Simulation summary

| Formula | Space group | Case | Method | Enthalpy of formation [eV/atom] |
|---|---|---|---|---|
| Ni2FeGe2 | Cm, No. 8 | - | r2SCAN | -0.16 |
| Sn3Ga2Sr | Cmcm, No. 63 | - | r2SCAN | -0.26 |
| Mg3Co4Ge3 | P21/m | - | r2SCAN | -0.14 |
| ScMn2LiRb3F11 | Fmmm, No. 69 | - | r2SCAN+U | -3.30 |
| ScLaSr3N4 | Cm, No. 8 | - | r2SCAN | -1.03 |
| dysprosium dititanate | C2/m, No. 12 | - | B3LYP | -3.70 |
| AlTi2Ho | R-3m, No. 166 | - | r2SCAN | -0.20 |
| MoMn3N4 | C2/m, No. 12 | - | r2SCAN | -0.61 |
| Ga2GeTe4 | P1, No. 1 | - | r2SCAN+rVV10 | -0.20 |
| Mo9Ge | R-3m, No. 166 | non-spin-polarized | r2SCAN | 0.00 |
| Ti2HfN4 | C2/c, No. 15 | - | r2SCAN | -1.70 |
| Ni2ScSi2 | I4/mmm, No. 139 | - | r2SCAN | -0.81 |
| Ba6Si | Pbcm, No. 57 | - | r2SCAN | -0.17 |
| CaCs2Te2 | Ibam, No. 72 | - | r2SCAN | -1.50 |
| WZrBaN4 | R-3, No. 148 | - | r2SCAN | -1.22 |
| Be4Zn7Si5B2O24 | P1, No. 1 | - | HSE06 | -2.38 |